Calculated properties

CaCN2 (space group #166), -2.4% [11-20] uniaxial strain
functional: DFT-PBE
static dielectric constant ε_0: 8.3

Sc2Ge2Te5 (space group #164)
functional: DFT (LDA)
remark: doubtful: it includes the strain energy of another functional's geometry
formation energy per atom: -0.66 eV per atom

MgFeF4 (space group Cmmm), -1.5% uniaxial strain along [001]
functional: PBE+U
highest spin magnetic moment among all atomic sites: 3.814 μB
strain energy: 1.075 meV/atom
σ (uniaxial, tension positive): -1.717 GPa

intermetallic Gd8CoHg3 (space group #186)
functional: PBE+U
highest spin magnetic moment among all atomic sites: 7.060 μB